First-principles data

| compound | space group | case | theory | remark | result |
|---|---|---|---|---|---|
| Bi2GeO5 | Cmc21 | - | evGW@r2SCAN | - | onset of the high-absorption region (α ≥ 10/μm) 5.363 eV; reflectance (589 nm) 13.36 %; refractive index at 589 nm 2.152; optical extinction coefficient at a wavelength of 589 nm 0.000; refractive index at 193 nm 2.971; optical extinction coefficient at a wavelength of 193 nm 1.187 |
| monoclinic Bi4S5Se3 | Cm, #8 | - | r2SCAN+D3(BJ) | - | E_form -0.39 eV atom⁻¹ |
| orthorhombic O7SrV3 | Pmmn, #59 | Bi incorporated on the vanadium sublattice (9-fold site), 1 in 12 | vdW-DF | - | total magnetic moment per cell 10 μB; maximum atom-resolved spin moment 0.979 μB |
| trigonal Al5N6Sc | P3m1, #156 | Ge incorporated on the Al sublattice (site 1 of 5), 1 in 20 | HSE06 | - | length of lattice vector a 3.155 Å; unit-cell parameter c 15.40 Å; average distance from the dopant site to its 4 nearest neighbors 1.882 Å; lattice volume change on a per-atom basis 0.649 % |
| monoclinic SSe7TaW3 | Pm, #6 | neutral Se vacancy defect (site 1 of 7), 24-atom cell | rVV10 | - | density of electronic states g(E) within roughly 0.4 eV on either side of the Fermi level 0.376 states/eV per atom |
| tetragonal Br5ClCs2Ta | I4mm, #107 | S incorporated on the Cl sublattice, 1 in 4 | HSE06 | - | density of electronic states g(E) within roughly 0.4 eV on either side of the Fermi level 0.377 states/eV per atom |
| monoclinic Se10Sn4Ti | C2/m, #12 | - | r2SCAN+D3(BJ) | - | E_form -0.58 eV atom⁻¹ |
| tetragonal BGeNaO4 | I-4, #82 | (100) facet, 7.2 Å film | mBEEF | - | ionization energy 5.43 eV |
| ZrNbTe4 | P-3m1 | V substituting for Nb, 1 in 4 | BEEF-vdW | doubtful: it includes the strain energy of another functional's geometry | substitutional energy 0.22 eV |
| tetragonal Co2FeRh | I-4m2, #119 | - | PBEsol | - | elastic constant C12 154.8 GPa; elastic constant C13 131.5 GPa; elastic constant C33 257.8 GPa; elastic constant C44 139.8 GPa; maximum atom-resolved spin moment 2.525 μB; polycrystalline Poisson's ratio ν (Hill average) 0.264 |
| hexagonal LiNaO2 | P6_3/mmc, #194 | (11-20) facet, 8.2 Å film | SCAN+rVV10 | doubtful: it includes the strain energy of another functional's geometry | surface energy 0.96 J m-2 |
| MoTa7 | - | (100) surface slab, about 9 Å thick ({110} on the underlying cubic axes), with Cr for the outermost Mo | PBEsol | - | work function Φ 4.74 eV |
| tetragonal AgGa3La2Pt4 | P-4m2, #115 | - | LDA | - | density of electronic states g(E) within roughly 0.4 eV on either side of the Fermi level 0.532 states/eV per atom |
| monoclinic Se4Te3 | C2/m, #12 | Sb incorporated on the Se sublattice (4-fold site), 1 in 20 | r2SCAN+D3(BJ) | - | length of lattice vector a 12.82 Å; lattice parameter b 3.898 Å; unit-cell parameter c 9.368 Å; average distance from the dopant site to its 4 nearest neighbors 2.944 Å; lattice volume change on a per-atom basis 2.592 % |
| tetragonal Mg3Zr | P4/mmm, #123 | neutral Zr vacancy defect, 48-atom cell | r2SCAN | - | average outward movement of the atoms coordinating the defect site -0.010 Å; largest host-atom relaxation distance 0.065 Å |
| tetragonal CdCsLiTe2 | I-4m2, #119 | (100) facet, 11.5 Å film | HSE06 | - | nearest-neighbor distance averaged over all atoms 2.978 Å; slab thickness between the outermost nuclei 9.792 Å; shortest interatomic distance 2.631 Å |